Simulation summary

| compound | space group | functional | reflection dip wavelength λ$_{dip}$ [nm] | reflectance at the dip [%] |
|---|---|---|---|---|
| Ir$_4$ScCa$_2$Ge$_3$ | P$\bar{4}$m2 | r²SCAN | 490 | 42 |
| AlZn$_5$ | C2/m | r²SCAN | 490 | 75 |
| RuNi$_4$Nb | F$\bar{4}$3m | r²SCAN | 480 | 60 |
| ordered Ba$_{0.5}$Sr$_{0.5}$Pt | P$\bar{6}$m2 | r²SCAN | 570 | 28 |
| TaVMoFe | F-43m | r²SCAN | 490 | 54 |
| Sc$_2$AsSe | P6$_3$/mmc | r²SCAN | 440 | 30 |
| IrMnCrGe | F$\bar{4}$3m | r²SCAN | 420 | 45 |
| RuCoTa | P6$_3$/mmc | r²SCAN | 420 | 53 |
| RhMgTe | F$\bar{4}$3m | r²SCAN | 700 | 22 |
| ZrPdZn4 | P6/mmm | r²SCAN | 480 | 43 |
| ZnCo$_2$Nb$_2$ | P4/mbm | r²SCAN | 740 | 55 |
| Y3SnB | Pm-3m | r²SCAN | 460 | 39 |
| IrCu2Al4 | Cmmm | r²SCAN | 670 | 44 |
| ZrPd6Au2 | P42/mnm | r²SCAN | 480 | 51 |
| TaZr$_3$Hf$_3$N$_8$ | R$\bar{3}$m | r²SCAN | 470 | 4 |
| PdHfGe | P$\bar{6}$2m | r²SCAN | 650 | 45 |
| HoPdIn | P-62m | r²SCAN | 570 | 46 |
| RhLa$_4$Sb | C2/c | r²SCAN | 460 | 42 |
| AlAu | P2$_1$/m | r²SCAN | 520 | 58 |
| In$_2$Pd$_5$Y | I4/mmm | r²SCAN | 550 | 46 |
| Al$_2$Cu$_2$PdNiHf$_2$ | P$\bar{4}$m2 | r²SCAN | 500 | 36 |
| ZnPdSm | P$\bar{6}$2m | r²SCAN | 410 | 44 |
| CuY$_2$Si$_3$ | Fmmm | r²SCAN | 430 | 42 |
| AuPtMgSc | F$\bar{4}$3m | r²SCAN | 390 | 31 |
| SnNi$_2$Sr | R$\bar{3}$m | r²SCAN | 620 | 41 |
| RhZrLa | P4/nmm | r²SCAN | 560 | 47 |
| TiHf$_2$MgN$_4$ | Imma | r²SCAN | 520 | 13 |
| InAuAgBa | R3m | r²SCAN | 420 | 26 |
| InY$_3$N | Pm$\bar{3}$m | r²SCAN | 480 | 46 |
| Zn$_2$Cu$_5$Mg | P4/mmm | r²SCAN | 470 | 37 |
| GaIn$_8$Pd$_3$ | Pm$\bar{3}$m | r²SCAN | 720 | 66 |
| SrAlGe3 | I4mm | r²SCAN | 630 | 47 |